DFT results

Compound & Space group & System & Functional & Result \\
\hline
SrVI4 & #10 & - & r²SCAN+rVV10 & max. atomic spin moment m_s 2.667 μ_B \\
C12H10CuN12 & #2 & - & mTASK & max. atomic spin moment m_s 0.667 μ_B \\
RuCuF6 & P-31c & - & r²SCAN & max. atomic spin moment m_s 1.440 μ_B \\
SrB2MnO6 & #148 & ↑↑↓ & HSE & max. atomic spin moment m_s 2.953 μ_B; energy relative to the ferromagnetically initialized state 4.438 meV per Mn atom \\